[DFT-PBE] WMoSTe3 [No. 156], neutral native S interstitial, 24-site supercell, all Δμ = 0 relative to the elemental phases (remark: doubtful: it includes the strain energy of another functional's geometry): formation enthalpy = 3.04 eV
[DFT-PBE] L12-ordered Pt3Ni, neutral Ni antisite on the Pt site, 32-atom supercell, Pt-rich conditions: formation enthalpy = 0.40 eV
[DFT-PBEsol] CaF2-type cobalt disilicide, neutral Co antisite on the Si site, 24-atom supercell, Co-rich conditions: formation enthalpy = 0.30 eV
[MACE-MPA-0 (machine-learned potential)] GeSe2 [I-42d], neutral Se vacancy, 24-atom cell, Ge-rich: formation enthalpy = 0.80 eV
[PBE+D3(BJ)] ZrTiS2Se2 [No. 164], neutral S monovacancy, 24-site supercell, all Δμ = 0 relative to the elemental phases: formation enthalpy = 2.85 eV
[PBE+D3(BJ)] In2GaS4 [No. 156], neutral In monovacancy (4-fold site), 28-site supercell, all Δμ = 0 relative to the elemental phases: formation enthalpy = -0.82 eV
[PET-OMat-S (machine-learned potential)] RuNi2Si6 [No. 71], neutral Si antisite on the Ni site, 36-site supercell, all Δμ = 0 relative to the elemental phases: formation enthalpy = 2.46 eV
[PET-OMat-S (machine-learned potential)] In2Al3P2As3 [No. 8], neutral Al antisite on the As site (next to 3 Al and 1 In), 30-site supercell, all Δμ = 0 relative to the elemental phases: formation enthalpy = 3.09 eV
[DFT-PBE] Li2Mg3As2S [No. 123], neutral As monovacancy, 32-site supercell, all Δμ = 0 relative to the elemental phases (remark: doubtful): formation enthalpy = 1.86 eV
[DFT-PBE] Al3PAsSb [No. 156], neutral As antisite on the P site, 24-site supercell, all Δμ = 0 relative to the elemental phases: formation enthalpy = 0.14 eV
[DFT-PBE] Ba2Ta2O7 [Imma], neutral Cu interstitial, 44-atom cell, from the pure elements: formation enthalpy = 3.52 eV
[vdW-DF] Mo2S3Te [No. 156], neutral interstitial Cu, 24-site supercell, all Δμ = 0 relative to the elemental phases (remark: doubtful: it includes the strain energy of another functional's geometry): formation enthalpy = 2.19 eV
[DFT-PBEsol] PtSeTe [No. 156], neutral Se monovacancy, 27-site supercell, all Δμ = 0 relative to the elemental phases (remark: doubtful): formation enthalpy = 1.96 eV
[DFT (LDA)] Mg3Zn5O8 [No. 44], neutral Zn antisite on the Mg site (site 2 of 3), 32-site supercell, all Δμ = 0 relative to the elemental phases (remark: doubtful: it includes the strain energy of another functional's geometry): formation enthalpy = 2.46 eV
[DFT-PBEsol] rutile TiO2 [P42/mnm], neutral H interstitial, 24-atom cell, Ti-rich: formation enthalpy = 0.16 eV
[r2SCAN+rVV10] ZrPtSe3Te [No. 156], neutral native Zr interstitial, 24-site supercell, all Δμ = 0 relative to the elemental phases (remark: doubtful: it includes the strain energy of another functional's geometry): formation enthalpy = -1.46 eV
[DFT-PBEsol] TaNbAl6 [No. 65], neutral Nb antisite on the Ta site, -0.75% biaxial strain in the (010) plane ({001} in the parent tetragonal cell), 32-atom supercell, referenced to the pure elements: formation enthalpy = -0.44 eV
[DFT (LDA)] Ge2Si5 [No. 1], neutral Si monovacancy (site 1 of 10), 28-atom supercell, Si-rich conditions (remark: doubtful: it includes the strain energy of another functional's geometry): formation enthalpy = 3.15 eV
[DFT-r2SCAN] B2 IrAl, neutral Al antisite on the Ir site, 64-atom supercell, Al-rich conditions: formation enthalpy = 0.15 eV
[PET-OMat-S+D3(BJ) (machine-learned potential)] willemite-II Si3N4 [I-43d], neutral Si-on-N antisite, 28-atom cell, N-rich: formation enthalpy = 9.64 eV
[MACE-MPA-0 (machine-learned potential)] MgZnO2 [No. 160], neutral Zn monovacancy, 28-site supercell, all Δμ = 0 relative to the elemental phases: formation enthalpy = 4.59 eV
[PET-OMAD-S (machine-learned potential)] Y3Sc2InN6 [No. 25], neutral In antisite on the Y site (site 3 of 3), 24-site supercell, all Δμ = 0 relative to the elemental phases: formation enthalpy = 3.96 eV
[SevenNet-l3i5+D3(BJ) (machine-learned potential)] GeSSe [No. 5], neutral Ge antisite on the S site, 36-site supercell, all Δμ = 0 relative to the elemental phases: formation enthalpy = 0.83 eV
[DFT-PBE] silicon-I, neutral interstitial Cu, 32-site supercell, all Δμ = 0 relative to the elemental phases (remark: doubtful: it includes the strain energy of another functional's geometry): formation enthalpy = 1.61 eV